formula & system & functional & remark & dissociation energy at 0 K [eV] \\
\hline
GeCl$_{2}$Br$_{2}$⁺ → GeClBr$_{2}$⁺ + Cl (gas phase) & - & ωB97M-V//ωB97X-D3(BJ) & not checked against measurements & 1.42 \\
gas-phase dissociation PtMe(cod)⁺ → Pt(cod) + CH3⁺ & cod: 1,5-cyclooctadiene & ωB97M-V//ωB97X-D3(BJ) & not checked against measurements & 6.56 \\
the gas-phase dissociation MoO2Cl(NH2)⁻ → MoO2Cl + NH2⁻ & - & ωB97M-V//ωB97X-D3(BJ) & not checked against measurements; a structure keeps a stray imaginary mode & 5.17 \\
gas-phase dissociation Si(NH2)(NMe2)2⁺ → Si(NH2)(NMe2)⁺ + NMe2 & - & ωB97M-V//ωB97X-D3(BJ) & not checked against measurements & 4.79 \\
the gas-phase dissociation Co(MeCp)H⁺ (rearranged) → CoH + MeCp⁺ & - & ωB97M-V//ωB97X-D3(BJ) & not checked against measurements; a ground state's spin is unsure & 3.86 \\
gas-phase dissociation n-C3F7OCH3⁺ (in loosely held pieces) → C2F5⁺ + CH3OCF2 & parent molecule: heptafluoropropyl methyl ether & ωB97M-V//ωB97X-D3(BJ) & not checked against measurements & 2.15 \\
IrBr(CO)$_{3}$⁺ → CO⁺ + IrBr(CO)$_{2}$ (gas phase) & - & ωB97M-V//ωB97X-D3(BJ) & not checked against measurements & 6.92 \\
Cl⁺ elimination from RuCl2Br⁺ in vacuum to yield RuClBr & - & ωB97M-V//ωB97X-D3(BJ) & not checked against measurements; a ground state's spin is unsure & 5.78 \\
the gas-phase dissociation Zr(MeCp)2(OMe)⁺ → Zr(MeCp)(OMe)⁺ + MeCp & - & ωB97M-V//ωB97X-D3(BJ) & not checked against measurements & 4.55 \\
gas-phase dissociation GaMe2(NHtBu)⁺ → GaMe2⁺ + NHtBu & - & ωB97M-V//ωB97X-D3(BJ) & not checked against measurements & 1.92 \\
gas-phase dissociation TaCl4(OiPr)⁺ → TaCl3(OiPr)⁺ + Cl & - & ωB97M-V//ωB97X-D3(BJ) & not checked against measurements & 0.54 \\
the gas-phase dissociation CH2ClBr⁻ (in loosely held pieces) → CH2Br + Cl⁻ & - & ωB97M-V//ωB97X-D3(BJ) & not checked against measurements & 0.72 \\
gas-phase dissociation AlH2(NMe3)⁻ → AlH(NMe3) + H⁻ & - & ωB97M-V//ωB97X-D3(BJ) & not checked against measurements & 1.98 \\
the gas-phase dissociation Ge(SiH3)⁺ → Ge + SiH3⁺ & - & ωB97M-V//ωB97X-D3(BJ) & not checked against measurements; an atom's spin-orbit lowering may be too small & 2.89 \\
gas-phase dissociation MeNHNH2⁺ → NHMe + NH2⁺ & parent molecule: methylhydrazine & ωB97M-V//ωB97X-D3(BJ) & not checked against measurements & 6.34 \\
gas-phase dissociation ZnEt(iPr)⁻ → Zn(iPr) + C2H5⁻ & - & ωB97M-V//ωB97X-D3(BJ) & not checked against measurements; more diffuse functions might bind the anion more; the ion is at best metastable & 2.55 \\